Calculated properties

When the AlGa2InP4 (11-20) surface in P3m1 (t_film = 9.8 Å) is calculated with HISS, the E_vac − E_VBM is 6.16 eV.
When the KO2Tl (11-20) surface in R-3m (t_film = 3.4 Å) is calculated with DFT (r2SCAN), the E_vac − E_VBM is 4.68 eV.
When the Al_Sn defect in a sheet of At2Sn (substituted fraction x = 1/12) is calculated with HISS, the E_vac − E_VBM is 4.95 eV.
We ran DFT-PBEsol on the (100) surface of BiPO4 in Cmcm (7.0 Å film) and found that its E_vac − E_VBM is 7.31 eV.